crystal  space group  functional  V/N [Å^3/atom]
La₄Sb₃As  Cmmm  r²SCAN+rVV10  33.5